{"compound": "amorphous InGaZnO₄", "system": "Ga atom (bonded to 4 O; 3.19 Å from the defect) at an O vacancy holding one H (charge -1; as H on metal; the missing O was bonded to 3 In and 1 Zn; nearest metals Zn at 1.6 Å, In at 1.9 Å, In at 2.4 Å, In at 2.4 Å and Ga at 3.5 Å)", "method": "r2SCAN", "remark": "such values missed their lab check; a learned potential made the glass; metals trap two of the electrons, and in HSE06 such forms are almost never as stable as charge +1", "⁷¹Ga quadrupole coupling constant (C_Q) [MHz]": -13.5, "quadrupolar asymmetry": 0.73}
{"compound": "a-In–Ga–Zn–O with cation ratio In:Ga:Zn = 1:3:2", "system": "Ga atom (bonded to 4 O; 2.47 Å from the defect) at an O vacancy holding two H (charge +2; as one H on metal and a hydroxyl; the missing O was bonded to 2 Ga and 1 Zn; nearest metals Ga at 1.7 Å, Zn at 1.9 Å, Ga at 2.5 Å, Ga at 3.1 Å and In at 3.5 Å)", "method": "LAK on r2SCAN geometries", "remark": "such values missed their lab check; a learned potential made the glass", "⁷¹Ga quadrupole coupling constant (C_Q) [MHz]": 24.4}